DFT results

At the HSE level, monoclinic InSbO<sub>4</sub> (P2<sub>1</sub>/c) shows a theoretical smallest direct band-gap energy E<sub>g</sub>,dir of 2.81 eV.
According to VASP (PBEsol with hybrid band edges), Ge, doped with 10^15.4 cm⁻³ Ga, grown at 700 °C (remark: an upper limit) has a common logarithm of the compensating charge per cubic centimetre of 12.
At the r²SCAN level, TiNbB2S2 (P3m1) shows a magnetization M of 0.00 μB per atom.
At the r²SCAN+rVV10 level, the (11-1) monoclinic HgU<sub>2</sub>O<sub>7</sub> surface (C2/m) shows a surface energy per unit area of 0.66 J m-2.
According to RPBE, the (112) tetragonal Pd<sub>5</sub>SbP surface (P4/mmm) has an adsorption energy of atomic carbon at the GGA-RPBE level of 3.50 eV, a *CH<sub>3</sub> adsorption energy ΔE from RPBE of 1.10 eV and a RPBE ΔΔE_ads (C − CH<sub>3</sub>) of 2.40 eV.
According to r²SCAN+D4, the (0001) rhombohedral GeSe surface (R-3m) has a surface energy per unit area of 0.11 J m-2.
At the r²SCAN level, the (110) cubic ScPd<sub>2</sub>Sb surface (Fm-3m) shows a surface energy per unit area of 0.99 J m-2.
At the r²SCAN+rVV10 level, TiSi2N4 (P-3m1) shows a magnetization M of 0.00 μB per atom.
At the GGA-PBE level, the (110) surface of Li5Pt2 (Cmmm) (remark: perhaps lowered by a distortion) shows a surface energy per unit area of 0.63 J m-2.
According to our DFT code (PBEsol), Si: the Si(001) surface with 2 F and 1 Si added, structure ace3ce has an energy relative to the starting structure of -0.15 eV.
At the r²SCAN+rVV10 level, orthorhombic NbSn<sub>2</sub> (Fddd) shows a magnetization M of 0.00 μB per atom.
According to NEVPT2, hexagonal RbScO<sub>2</sub> (P6<sub>3</sub>/mmc) has a position of the Cr³⁺ ⁴T_2 absorption band of 1.83 eV and a Cr³⁺ ⁴T1(F) band energy of 2.80 eV.
At the r²SCAN level, chalcopyrite CuAlTe<sub>2</sub> shows a density ρ of 5.24 g/cm^3 and an E<sub>coh</sub> per atom of 3.43 eV/atom. In the lab, CuAlTe2 (I-42d) shows a density of 5.5 g/cm³ (chalcopyrite).
According to r²SCAN, rhombohedral DyMgCoNi<sub>3</sub> (R3m) has a formation energy of -0.28 eV/atom.
At the r²SCAN level, defect chalcopyrite HgIn<sub>2</sub>Se<sub>4</sub> shows a magnetization M of 0.00 μB per atom.
According to r²SCAN+rVV10, the (001) orthorhombic LuHfPt<sub>2</sub> surface (Pmmn) has a work function of 3.58 eV.
At the VASP (PBE) and PyCCE level, 3C-SiC:NV⁻ (1% C-13, 3.5% Si-29) at an applied strain of (+1, +1, 0)% shows a C-13 Fermi contact constant A<sub>FC</sub> at C1 of 38.2 MHz, a number of nuclear memory qubits per defect of 0.432 and a T<sub>2</sub>* of 2.78 µs.
At the DFT code (LDA) level, A-type NiSi<sub>2</sub>/Si with Sb on 1/3 of the sites in plane 2 at a doping level of 3 × 10²⁰/cm³ shows an electron SBH of -0.131 eV, a work of separation per unit area of 2.50 J m-2, an energy depth of E<sub>F</sub> within the slab's own electronic bands of 0.13 eV and a log₁₀ ρ<sub>c</sub>,p of -8.35 Ω cm².
At the VASP (PBEsol with hybrid band edges) level, a crystal of WS<sub>2</sub> with niobium doping of 10^20.55 per cm³, thermally annealed at 425 °C following 1100 °C growth at anion share 0.7 under hydrogen at 10^−3.5 bar (remark: hydrogen from H2 or its compound with the anion, whichever gives it the lower chemical potential) shows a log10 of the p-type carrier density in 1/cm³ of 20.55, an E<sub>A</sub> − E<sub>V</sub> of 0.186 eV and a μ − μ<sub>sat</sub> of 0.0761 eV.
According to r²SCAN, tetragonal BaRh<sub>4</sub>Al<sub>2</sub>P<sub>2</sub> (I4/mmm) has a density ρ of 7.21 g/cm^3, an energy relative to the most stable decomposition products of 55 meV atom⁻¹, an E<sub>coh</sub> per atom of 5.27 eV/atom and a density of states at the Fermi level of 0.35 per eV per atom.
At the r²SCAN level, the CH<sub>3</sub>–Si<sub>2</sub>–Br sheet stretched by 2% and charged with 2×10¹³ electrons/cm² shows a Stark shift of the band gap of -40 meV, an applied gate voltage of 3.37 V and a capacitance-equivalent oxide thickness of 1.63 nm.
According to GGA-PBEsol, ⅔ Cl + ⅓ NC on Si(111) at +2% strain (remark: counted from the hydrogen-terminated face) has a Δ(surface stress) of -0.160 N/m.
According to r²SCAN, monoclinic Rb<sub>2</sub>Si<sub>3</sub>B<sub>2</sub>O<sub>10</sub> (Cc) has a density ρ of 3.25 g/cm^3, an energy relative to the most stable decomposition products of 20 meV atom⁻¹ and an E<sub>coh</sub> per atom of 6.10 eV/atom.
According to r²SCAN, fluorite-type BaBr2 (Fm-3m) has a formation energy of -2.54 eV/atom. As measured, BaBr2 (Pnma) has a formation enthalpy of -757.3 kJ/mol (298 K).